{"compound": "ZnIn2", "space_group": "Fm-3m", "system": "Hg substituting for In, 1 in 16", "method": "PET-MAD-S 1.6 (machine-learned potential)", "substitution energy [eV]": 0.00}
{"compound": "monazite lanthanum chromate(V)", "system": "N_O center (site 1 of 4), 1 of 16 replaced", "method": "HSE12", "calculated gap between filled and empty levels [eV]": 3.019, "net spin moment of the cell [μB]": 3, "largest spin moment on one atom [μB]": 0.832}